Q: What does PBEsol on HSE06 geometries give for Os replacing Si (Os$_\text{Si}$) in 4H-SiC (4H polytype, charge -1, spin 1/2, on the hexagonal site of Si, about Cs symmetry, nucleus: Si with 4 C at 1.85 to 1.90 Å, 3.09 Å from the atom with the most spin, mean of 2 alike) (remark: the isotropic part lacks core polarization)?
A: The isotropic ²⁹Si hyperfine coupling a is -19.8 MHz and the axial ²⁹Si hyperfine coupling b (A∥ = a + 2b) is -1.22 MHz.

Task: estimate the r2SCAN on HSE06 geometries result for a substitutional Au atom neighboring a vanadium interstitial defect in Si (charge +2, spin 1, about C2v symmetry, nucleus: Si with 4 Si at 2.34 to 2.35 Å, 4.8 Å from the atom with the most spin, mean of 2 alike) (remark: the isotropic part lacks core polarization).
Answer: isotropic ²⁹Si hyperfine coupling a -13.3 MHz and axial ²⁹Si hyperfine coupling b (A∥ = a + 2b) -1.43 MHz